Simulation summary

With DFT-r2SCAN, we obtain for Sr2Pd3AgSn4 (P-4m2, no. 115) a spectral width of the hyperbolic regime of 0.00 eV and a mean imaginary dielectric constant ε₂ due to interband transitions at wavelengths of 800 to 2500 nm of 31.